hexagonal Cr$_{2}$Mo$_{3}$N$_{5}$ [#187], neutral nitrogen-site vacancy (next to 6 Cr), 40-atom simulation cell, with respect to the elemental phases by PET-MAD-S 1.6 (machine-learned potential) → defect formation enthalpy ΔH$_{f}$ 1.36 eV